We ran DFT-LDA on the (11-20) surface of MgCdTe2 (P3m1) (6.9 Å film) and found that its ionisation energy is 5.8 eV.
When a neutral F interstitial in diamond cubic elemental silicon (32-atom cell, μ_i = μ_i(pure element)) is calculated with PBE+D2 (remark: doubtful: it includes the strain energy of another functional's geometry), the ΔE_f is -1.6 eV.